Calculated properties

Formula & System & Theory & Remark & Electric quadrupole coupling constant C_Q of the O-17 nucleus [MHz] & EFG tensor asymmetry \\
\hline
amorphous InGaZnO4 of low density (4.75 g/cm³) & O atom (bonded to 2 In and 1 Ga; to 2 In and 1 Zn without the defect; 2.35 Å from the defect) at an O vacancy holding one H (charge +1; as H on metal; the missing O was bonded to 2 In and 1 Ga; nearest metals Ga at 1.9 Å, In at 2.4 Å, In at 2.9 Å, Zn at 3.3 Å and Zn at 4.0 Å) & r2SCAN & such values missed their lab check; a learned potential made the glass & 5.79 & 0.40 \\